DFT results

formula; symmetry; case; method; average DOS within approximately ±0.4 eV of the Fermi level [states/eV per atom]
La2Au4CuGa3; P-4m2; Pd substituting for Au (site 3 of 3), 25% Pd; r²SCAN; 0.545
Y8Si3Te4Se; R-3m, No. 166; neutral interstitial C, 32-atom simulation cell; GGA-PBEsol; 0.304
IrPd5; P-6m2, No. 187; Zn substitutional on Pd (site 2 of 3), 1 of 45 replaced; r²SCAN; 1.594
Nb4WC2N3; P3m1, No. 156; Si substitutional on C (site 2 of 2), with 25% silicon; HSE06; 0.232